{"formula": "NbVO4", "sg": "P212121", "xc": "HSE06+D3", "mean atomic volume [A^3/atom]": 11.2}